Simulation summary

crystal & space group & theory & remark & net magnetization [μB per atom] \\
\hline
GdThCN & P4/mmm & r²SCAN & the magnetic order is undecided & 1.72 \\
Na2Pt & P6/mmm & PBE & - & 0.00 \\
NaVMoO6 & P21/m & r²SCAN+rVV10 & - & 0.00 \\
MgRh6As4 & P-6m2 & PBE & - & 0.00 \\
Th3Si2 & P4/mbm & PBE & - & 0.00 \\
Sc3Cu4Si4 & Immm & r²SCAN & - & 0.00 \\
Ta3Ni4Sn4 & I-42m & r²SCAN & - & 0.00 \\
B3 beryllium selenide & - & r²SCAN & - & 0.00 \\
Ni3RhAs8 & P2/m & r²SCAN & - & 0.00 \\
2H-silver gallate & - & r²SCAN+rVV10 & - & 0.00 \\
ordered Hg0.4Cd0.6Cl2 & R-3m & r²SCAN+rVV10 & - & 0.00 \\
AcIr3B2 & C2/m & r²SCAN & - & 0.00 \\
Ba2Hf5Be12 & R-3m & r²SCAN & - & 0.02 \\
ordered Mg0.8Zn0.2O & I4/m & r²SCAN & - & 0.00 \\
LuPd2Si2 & I4/mmm & r²SCAN & - & 0.00 \\
CaLaRh2Si2 & P4/nmm & r²SCAN+rVV10 & - & 0.00 \\
BaPtZn & P4/nmm & r²SCAN+rVV10 & - & 0.00 \\
zircon thorium orthogermanate & - & r²SCAN & - & 0.00 \\
gamma-BiB3O6 & P21/c & r²SCAN & - & 0.00 \\
CsSb4O6I & P6/mmm & optB86b-vdW & - & 0.00 \\
Li4Mg5O7 & P-3m1 & r²SCAN & - & 0.00 \\
La2Rh2Al & C2/c & PBEsol & - & 0.00 \\
SrNH & Pnma & r²SCAN+rVV10 & - & 0.00 \\
UCoSb2 & P4/nmm & r²SCAN & the magnetic order is undecided & 0.25 \\